Compound & Space group & Case & Method & Remark & Solute-vacancy binding energy (positive if they attract) [eV] \\
\hline
TaC & Fm-3m & Be migration by the vacancy mechanism, on C's site, paired with a vacancy of C & RPBE on r2SCAN geometries & not checked against measurements & 0.06 \\
Ti$_{2}$AlN & P6$_{3}$/mmc & Pt diffusing by the vacancy mechanism, substitutional on the Al site, paired with V_Al & optB86b-vdW on r2SCAN geometries & not checked against measurements & 0.03 \\
trinickel silicide & Pm$\bar{3}$m & Y diffusing by the vacancy mechanism, substitutional on the Ni site, paired with V_Ni & RPBE on r2SCAN geometries & not checked against measurements & 1.32 \\
niobium(IV) carbide & Fm$\bar{3}$m & Bi diffusing by the vacancy mechanism, substitutional on the Nb site, paired with V_Nb & optB86b-vdW on r2SCAN geometries & not checked against measurements; the host rearranges differently round the pair and the lone vacancy & 0.38 \\
RuTi & Pm$\bar{3}$m & Y diffusing by the vacancy mechanism, starting from Y_Ru + V_Ru, lowest-energy pair with Y moved to the Ti site & RPBE on r2SCAN geometries & not checked against measurements; a structure wasn't relaxed in its final electronic state; may not be converged with the cell's size; the host rearranges differently round the pair and the lone vacancy & 1.12 \\
ScAl & Pm$\bar{3}$m & Sb diffusing by the vacancy mechanism, substitutional on the Al site, paired with V_Al & r2SCAN & not checked against measurements & 0.44 \\
tantalum mononitride & P$\bar{6}$2m & Sn diffusing by the vacancy mechanism, substitutional on the Ta site, paired with V_Ta & r2SCAN & not checked against measurements; may not be converged with the cell's size & -0.12 \\
titanium diboride & P6/mmm & Mn diffusing by the vacancy mechanism, substitutional on the Ti site, paired with V_Ti & RPBE on r2SCAN geometries & not checked against measurements; may not be converged with the cell's size & 0.22 \\
tungsten disilicide & I4/mmm & K diffusing by the vacancy mechanism, substitutional on the Si site, paired with V_Si & RPBE on r2SCAN geometries & not checked against measurements; may not be converged with the cell's size & 1.12 \\
HfC & Fm-3m & Re migration by the vacancy mechanism, on Hf's site, paired with a vacancy of Hf & optB86b-vdW on r2SCAN geometries & not checked against measurements & 1.08 \\
pentatitanium trisilicide & P6$_{3}$/mcm & Y diffusing by the vacancy mechanism, substitutional on the Ti site, paired with V_Ti & PBEsol on r2SCAN geometries & not checked against measurements & 0.05 \\
Ru$_{2}$Al$_{3}$ & I4/mmm & Sb diffusing by the vacancy mechanism, substitutional on the Al site, paired with V_Al & r2SCAN & not checked against measurements & 0.72 \\
rhodium aluminide & Pm$\bar{3}$m & Sc diffusing by the vacancy mechanism, substitutional on the Rh site, paired with V_Rh & r2SCAN & not checked against measurements; may not be converged with the cell's size & 0.30 \\
palladium silicide & P$\bar{6}$2m & Os diffusing by the vacancy mechanism, substitutional on the Pd site, paired with V_Pd & r2SCAN & not checked against measurements & 0.15 \\
AuAl2 & Fm-3m & Si migration by the vacancy mechanism, on Al's site, paired with a vacancy of Al & r2SCAN & not checked against measurements & 0.20 \\
nickel monosilicide & Pnma & Ca diffusing by the vacancy mechanism, at a Si lattice site with a paired Si vacancy, cell axes ordered b < a < c & RPBE on r2SCAN geometries & not checked against measurements; the host rearranges differently round the pair and the lone vacancy & 0.70 \\
ruthenium monosilicide & Pm$\bar{3}$m & Cr diffusing by the vacancy mechanism, substitutional on the Ru site, paired with V_Ru & RPBE on r2SCAN geometries & not checked against measurements; may not be converged with the cell's size & -0.18 \\
hafnium mononitride & Fm$\bar{3}$m & Cd diffusing by the vacancy mechanism, substitutional on the N site, paired with V_N & r2SCAN & not checked against measurements & 0.27 \\
titanium monosilicide & Pnma & Mo diffusing by the vacancy mechanism, on the Ti site, paired with a V_Ti, axes b < c < a & r2SCAN & not checked against measurements & 0.27 \\
ruthenium aluminide & Pm$\bar{3}$m & Ca diffusing by the vacancy mechanism, substitutional on the Ru site, paired with V_Ru & RPBE on r2SCAN geometries & not checked against measurements & 0.36 \\
zirconium disilicide & Cmcm & Nb diffusing by the vacancy mechanism, substitutional on the Zr site, bound to V_Zr, lattice parameters c < a < b & RPBE on r2SCAN geometries & not checked against measurements & 0.24 \\
molybdenum phosphide & P$\bar{6}$m2 & Ta diffusing by the vacancy mechanism, substitutional on the Mo site, paired with V_Mo & optB86b-vdW on r2SCAN geometries & not checked against measurements; a structure wasn't relaxed in its final electronic state & 0.08 \\
titanium disilicide & Cmcm & In diffusing by the vacancy mechanism, Si-site substitution plus Si vacancy, a < c < b cell convention & r2SCAN & not checked against measurements & 0.09 \\
molybdenum mononitride & Pnma & Re diffusing by the vacancy mechanism, on the Mo site, paired with a V_Mo, axes b < c < a & RPBE on r2SCAN geometries & not checked against measurements; the perfect host can distort, which makes this less sure & 0.23 \\